Calculated properties

We ran hybrid DFT (HSE06) on YGeNO2 (Imma) and found that its computed VBM–CBM gap is 2.9 eV.